DFT results

Calculations on MgS2 (Pa-3) with GW (G0W0 from r2SCAN) yield a theoretical E_g (direct) of 4.487 eV.
Calculations on CsZnInCl6 (P312) with r2SCAN meta-GGA yield a V/N of 32.0 A^3/atom.
With rigid-ion Morse (force field), we obtain for CuAlSn2O6 (R3) (at 8 GPa) a V/N of 9.9 A^3/atom.
With r2SCAN meta-GGA, we obtain for Ag2SrGeCl6 (R3) a frequency of the lowest Γ-point optical mode (negative values denote imaginary frequencies) of 34.01 cm^-1, an orientationally averaged electronic relative permittivity ε_r,∞ of 3.650, a zero-frequency electronic refractive index (directional average) of 1.911 and a signed birefringence (n_ε − n_ω) of -0.035.
Calculations on InBi (P4/nmm) ((001) in-plane biaxial strain of +2.4%) with DFT-LDA yield a theoretical band-gap energy of 0.00 eV.
With r2SCAN meta-GGA, we obtain for Cu2CdSnTe2S2 (Fmm2) a formation energy per atom of -0.36 eV atom⁻¹.
Calculations on Na2ZnSiTe4 (I-4) with PET-OMat-S (machine-learned potential) yield a Hill-averaged shear modulus G_H of 8.09 GPa, a Young's modulus (Voigt–Reuss–Hill average) of 21.61 GPa, a single-crystal elastic constant C11 of 45.51 GPa, a single-crystal elastic constant C12 of 15.83 GPa, a single-crystal elastic constant C13 of 18.96 GPa and a single-crystal elastic constant C33 of 19.75 GPa.
With PET-OMAD-S (machine-learned potential), we obtain for Mg2ScPd3 (P4/mmm) (+1.5% uniaxial strain along [110]) (remark: without LO-TO splitting) a highest-frequency Γ mode without LO–TO splitting of 304 cm^-1.